Computed values

[B3LYP-D4/C-PCM] the third transition state in the aqueous cleavage of the Si-N bond of Si(NH2)2(OH)-NHSiH3 (a cluster model of silicon nitride) by acetic acid, 3 further explicit waters, etchant at 1 mol/L, associative path; at this point: H transfer: Si–N distance to the leaving group = 1.733 Å, imaginary-mode frequency νi (magnitude) = 822 1/cm
[r2SCAN+rVV10] gallium- and lanthanum-codoped wurtzite AlN, with 4.17% and 4.17% of cation sites occupied, respectively, zero pressure, one Al44Ga2La2N48 SQS: V per cation = 21.55 Å³, lattice parameter ratio c/a = 1.604, internal parameter u averaged over the cell = 0.3816
[DLPNO-CCSD(T)/CBS//B3LYP-D4 plus ωB97M-V/SMD solvation] the aqueous cleavage of the Si-Ge bond of Si(GeH3)(OH)2-GeH3 (a cluster model of SiGe) by HF2⁻, no further explicit waters, etchant at 1 mol/L, associative path (remark: this method missed its lab check; with so few waters the separated reactants lie too high, so the etchant seems too reactive): free energy of the product complex with respect to the isolated reactants at 25 °C = -90.5 kJ mol⁻¹
[RPBE//rev-vdW-DF2] step in which adsorbed Ru(C2H5)F4 and adsorbed H react to give adsorbed RuF4 and adsorbed C2H6 on Ru(0001) (remark: this method puts whole depositions too far uphill): reaction energy with each species adsorbed separately = -0.08 eV
[ωB97M-V/C-PCM//B3LYP-D4] the aqueous cleavage of the Si-Si bond of SiH2(OH)-Si(SiH3)2GeH3 (a cluster model of SiGe) by OH⁻, 3 further explicit waters, etchant at 1 mol/L, associative path (remark: this method missed its lab check): free energy of the product complex with respect to the isolated reactants at 25 °C = -91.7 kJ mol⁻¹
[RPBE on r2SCAN geometries] Zr_W in a-WN, site-averaged (remark: not checked against measurements; a learned potential made the glass): substitution energy relative to bulk Zr and bulk W = -2.50 eV
[rev-vdW-DF2//r2SCAN+rVV10] Pt(111) + 11.2 H/nm² (adsorbed on the bare surface), reaction H(g) → H(surface), 0.80 nm² supercell (remark: r2SCAN+rVV10 missed its lab check; r2SCAN+rVV10's magnetism here may be an artefact): mean differential reaction energy over the range from zero to this coverage = -2.83 eV
[rev-vdW-DF2//r2SCAN+rVV10] Cu(110) + 5.6 Br/nm² (adsorbed on the bare surface), 0.72 nm² supercell (remark: r2SCAN+rVV10 missed its lab check on level shifts): surface work function = 5.68 eV, shift in work function (ΔΦ) caused by the surface modification = 0.95 eV
[PW6B95-D3(BJ)//ωB97X-D3(BJ)] the reactant complex of the gas-phase ligand exchange AlH(CH3)2 + Zn(C2H5)2 → AlH(C2H5)(CH3) + Zn(C2H5)(CH3), singlet (remark: not checked against measurements): H_rel (298 K, separated reactants as zero) = -89.7 kJ mol⁻¹
[HSE06-D3(BJ)//r2SCAN+rVV10] amorphous Al2O3 with 7.2 F per nm², reaction Al(acac)2* + F* → Al vacancy + AlF(acac)2(g) at a top Al atom (originally bonded to 2 O and 2 F), 1.11 nm² cell (remark: not checked against measurements; crowded by its periodic images; one patch of a glass that a learned potential made; the surface is metastable, as it has a lower form): energy to desorb the etch product = 3.04 eV
[transition-state theory on HSE06-D3(BJ)//r2SCAN+rVV10] non-crystalline HfO2 with 6.7 surface OH groups per square nanometer, reaction O-[C3H9Si]* + Hf(NMe2)4 → O-Hf(NMe2)3* + [C3H9Si]NMe2 (Hf(NMe2)4 = tetrakis(dimethylamido)hafnium) at a full inhibitor layer of (dimethylamino)trimethylsilane (bound by SiMe3(NMe2) + H* → SiC3H9* + C2H7N; 2.5 per nm²), less one molecule per cell,, 1.19 nm² periodic slab, gas held at 10 Pa (remark: not checked against measurements; from a constrained structure, not a true saddle; one patch of a glass that a learned potential made; other bonds change too; with estimated vibrations): log10 of the first-order rate constant for reaction of the adsorbed species, in s⁻¹, at 250 °C = -10.2
[ωB97M-V/SMD//B3LYP-D4] GeH(GeH3)F-GeH3 + F⁻ reaction in water (Ge-Ge cleavage, Ge cluster model), associative pathway, 3 additional explicit waters, etchant concentration 1 mol/L (remark: this method missed its lab check; no saddle was found, so a constrained structure stands in for it; in ωB97M-V/SMD it lies below a neighboring minimum, so is no barrier from that side): Gibbs free energy of the first transition state (Ge-F bond formation) relative to the separated reactants at 25 °C = 33.1 kJ mol⁻¹